Computed values

Hf2 S4 Se2 V1 (#12)
functional: r2SCAN+rVV10
spin polarization near E_F: 73.61 %
largest local magnetic moment (spin contribution): 1.280 μB
ΔE_mix vs. P-31m VHf₂Se₆ and P-31m VHf₂S₆: 1.505 meV atom⁻¹

Ba2 Ni1 O6 U1 (#225)
functional: TM
largest local magnetic moment (spin contribution): 1.564 μB

Co2 Nb1 Si2 Ti1 (#8)
functional: MACE-MPA-0 (machine-learned potential)
cell volume per atom: 14.7 A^3/atom

Br5 Cs2 Li2 Na1 (#12)
functional: WC
directionally averaged hole effective mass (harmonic mean): 1.364 m0

C4 Hf4 Zr1 (#87)
functional: HSE06
density of states within about 0.4 eV of the Fermi energy: 0.219 states/eV per atom

Mo1 Nb1 Si1(10-10) (#189), 11.9 Å thick film
functional: r2SCAN
mean nearest-neighbour distance: 2.552 Å
slab thickness between the outermost nuclei: 10.35 Å
shortest nearest-neighbor distance: 2.428 Å

Ga1 Ir4 Sc5 (#123), neutral point defect Ga_Ir (site 1 of 2), 40-atom host supercell, chemical potentials taken from the elemental phases
functional: PET-OMat-S+D3(BJ) (machine-learned potential)
ΔE_f: 1.08 eV

L12-ordered CrPt₃, point defect Li_Cr, 1 in every 8 substituted
functional: HSE06
density of states within about 0.4 eV of the Fermi energy: 0.752 states/eV per atom
spin polarization near E_F: 25.67 %
net spin magnetic moment per cell: 22.8 μB
largest local magnetic moment (spin contribution): 3.401 μB

N5 V2 W3 (#187)
functional: r2SCAN
density of states within about 0.4 eV of the Fermi energy: 0.383 states/eV per atom

Ca2 Mo1 N3(100) (#2), 9.8 Å thick film
functional: r2SCAN+D3(BJ)
CBM depth below vacuum: 1.65 eV

Al2 Cu1 Pt1 Ti2 (#187)
functional: MS-B86bl
density of states within about 0.2 eV of the Fermi energy: 0.826 states/eV per atom

Ge2 La1 Ni1(001) (#63), 4.2 Å thick film
functional: HSE06
remark: doubtful: it includes the strain energy of another functional's geometry
surface energy: 1.22 J/m^2

Sc1 Ti3 (#63)
functional: LDA
density of states within about 0.2 eV of the Fermi energy: 0.947 states/eV per atom

VS (Pnma), (110) surface, 8.3 Å film
functional: PBEsol
vacuum work function: 4.28 eV

Ga1 Sb3 Zr2 (#115), neutral point defect Ga_Zr, 24-atom host supercell, chemical potentials taken from the elemental phases
functional: LDA
remark: doubtful: it includes the strain energy of another functional's geometry
ΔE_f: 3.29 eV

AlB2-type BaGa₂(11-20), 17.5 Å thick film
functional: r2SCAN
surface energy: 0.89 J/m^2

Ag2 Nb3 Se6 Te1(010) (#38), 5.1 Å thick film
functional: optB88-vdW
remark: doubtful: it includes the strain energy of another functional's geometry
surface energy: 0.99 J/m^2

Ge1 Ni1 Zr1 (#62)
functional: PBEsol
density of states within about 0.4 eV of the Fermi energy: 0.482 states/eV per atom

Co4 Fe5 Pd1(110) (#83), 9.0 Å thick film
functional: r2SCAN
total magnetic moment per atom: 2.30 Bohr magnetons per atom

RbSiH3 (P21/m), (110) surface, 14.0 Å film
functional: r2SCAN
surface energy: 0.16 J/m^2

CoCu2Al8 (C2/m), (001) surface, 9.9 Å film
functional: vdW-DF-C09
vacuum work function: 3.91 eV

Y5PtS4 (I4/mmm), (100) surface, 3.9 Å film
functional: HSE06
computed E_g: 0.00 eV

Ag1 As1 Li2 S4(100) (#121), 5.5 Å thick film
functional: PBEsol
surface energy: 0.45 J/m^2

P1 S1 U1(100) (#129), 14.8 Å thick film
functional: LDA+SOC
remark: doubtful
vacuum work function: 3.96 eV